DFT results

* Al4P2AsSb (R3m), Se substituting for Sb, 1 in 4: PET-OMat-S (machine-learned potential) substitutional energy -1.26 eV
* ordered Ga₀.₆Al₀.₄As (Cm, no. 8), point defect Te_As (site 4 of 5), substituted fraction x = 1/15: GGA-PBE substitutional energy 0.92 eV
* NbWS₃Te (P3m1, no. 156), point defect Ta_Nb, substituted fraction x = 1/4: SevenNet-l3i5 (machine-learned potential) (remark: doubtful: it includes the strain energy of another functional's geometry) substitutional energy 0.05 eV
* SrCu4As2 (R-3m), S substituting for As, 1 in 8: PET-MAD-S 1.6 (machine-learned potential) substitutional energy -0.47 eV
* ordered GaP₀.₂As₀.₈ (Cm, no. 8), point defect In_Ga (site 3 of 5), substituted fraction x = 1/15: r²SCAN substitutional energy 0.33 eV
* TaWS₄ (P-3m1, no. 164), point defect Sc_Ta, substituted fraction x = 1/6: GGA-PBE (remark: doubtful: it includes the strain energy of another functional's geometry) substitutional energy 0.00 eV
* MnSiN₂ (Pna2₁, no. 33), point defect In_Si, substituted fraction x = 1/8: PET-OMat-S (machine-learned potential) substitutional energy 3.43 eV
* MoAlB (C2/c, no. 15), point defect Pb_Al, substituted fraction x = 1/10: vdW-DF-cx (remark: doubtful: it includes the strain energy of another functional's geometry) substitutional energy 3.21 eV
* Ge₃Si₄ (Imm2, no. 44), point defect P_Si (site 6 of 8), substituted fraction x = 1/16: LDA substitutional energy 0.22 eV
* InGa₃Al₂N₆ (P3m1, no. 156), point defect Cd_Al (site 1 of 2), substituted fraction x = 1/6: GGA-PBE (remark: doubtful: it includes the strain energy of another functional's geometry) substitutional energy 4.69 eV
* InGa₂Al₂Sb₅ (R3m, no. 160), point defect Ge_Sb (next to 1 Al and 3 Ga), substituted fraction x = 1/20: SevenNet-l3i5+D3(BJ) (machine-learned potential) substitutional energy 0.14 eV
* ordered GaTe₀.₂₅Se₀.₇₅ (P3m1, no. 156), point defect S_Se (site 2 of 3), substituted fraction x = 1/12: RPBE+D3 (remark: doubtful: it includes the strain energy of another functional's geometry) substitutional energy -0.11 eV
* SnGe₂Te₃ (Cm, no. 8), point defect Sb_Sn, substituted fraction x = 1/4: vdW-DF2 (remark: doubtful: it includes the strain energy of another functional's geometry) substitutional energy 1.47 eV
* Al₂Ir (P4/mmm, no. 123), point defect Ag_Ir, substituted fraction x = 1/8: GGA-PBEsol (remark: doubtful: it includes the strain energy of another functional's geometry) substitutional energy 2.71 eV
* CsLi₂Cl₃ (Cmcm, no. 63), point defect Mn_Li, substituted fraction x = 1/8: revPBE (remark: doubtful: it includes the strain energy of another functional's geometry) substitutional energy 3.83 eV
* PbSnSSe (R3m), In substituting for Sn, 1 in 7: GGA-PBEsol (remark: doubtful: it includes the strain energy of another functional's geometry) substitutional energy 0.05 eV
* Ti₂CN (R-3m, no. 166), point defect O_N, substituted fraction x = 1/7: r²SCAN substitutional energy -1.95 eV
* C16 Zr₂Rh, point defect Au_Rh, substituted fraction x = 1/8: GGA-PBEsol substitutional energy 0.38 eV
* NbNiAl₂ (I-4m2, no. 119), point defect Si_Al (site 2 of 2), substituted fraction x = 1/18: r²SCAN substitutional energy -0.16 eV
* BaSrCa₂N₂Cl₂ (R3m, no. 160), point defect S_Cl (next to 3 Ca and 3 Sr), substituted fraction x = 1/8: GGA-PBE substitutional energy 1.51 eV
* Na₂O (Fm-3m, no. 225), point defect Li_Na, substituted fraction x = 1/32: r2SCAN+D3(BJ) substitutional energy -0.42 eV
* Sn₅C₃ (P-43m, no. 215), point defect Ga_Sn (4-fold site), substituted fraction x = 1/20: optB88-vdW substitutional energy -0.58 eV
* GaAlO₃ (R3c, no. 161), point defect Ti_Ga, substituted fraction x = 1/8: GGA-PBE substitutional energy -1.82 eV
* Zr2Rh4AlPb (R-3m), Sc substituting for Zr, 1 in 8: GGA-PBEsol substitutional energy -0.31 eV